compound	space group	measured	theory	result
hemimorphite (Zn4Si2O7(OH)2·H2O)	-	density 3.45 g/cm³ (hemimorphite)	DFT-r2SCAN	density 3.48 g/cm³; energy above competing phases 14 meV/atom; cohesive energy 4.53 eV/atom
CsCl-type thallium iodide	Pm-3m	TlI (Cmcm): band gap 2.79 eV	G0W0 with spin-orbit coupling	computed band gap 1.97 eV